DFT results

Calculations on trigonal CuAu₅ in P-3m1 with optB88-vdW yield a density of states within about 0.2 eV of the Fermi level of 0.295 states/eV per atom. With OFR2, we obtain for hexagonal Ga₂NiZr₆ in P-62m a density of states within about 0.2 eV of the Fermi level of 1.126 states/eV per atom. With r2SCAN+SOC, we obtain for tetragonal Au₂YSi₂ in I4/mmm (applied [110]–[001] shear of +6.75%) a density of states within about 0.2 eV of the Fermi level of 0.232 states/eV per atom, an energy relative to the unstrained cell of 17.24 meV/atom and a shear stress of 4.414 GPa. Calculations on Ta6Te3S in Amm2 (-1% uniaxial strain along [010]) with MGGAC yield a density of states within about 0.2 eV of the Fermi level of 0.565 states/eV per atom. With rSCAN, we obtain for rhombohedral SnCdAsSb in R3m a density of states within about 0.2 eV of the Fermi level of 0.041 states/eV per atom. Calculations on tetragonal BiIn₄Sb₃ in I4mm with DFT (PBEsol) (remark: doubtful: it relaxed to a cell whose proportions differ from the given one's by over 8%) yield a density of states within about 0.2 eV of the Fermi level of 0.286 states/eV per atom. With TASK, we obtain for trigonal Ge₃C in P3m1 (biaxially strained by -1.6% in the (10-10) plane) a density of states within about 0.2 eV of the Fermi level of 0.091 states/eV per atom. With r2SCAN meta-GGA, we obtain for tetragonal Ga₂MoVHf₂ in P-4m2 a density of states within about 0.2 eV of the Fermi level of 0.578 states/eV per atom.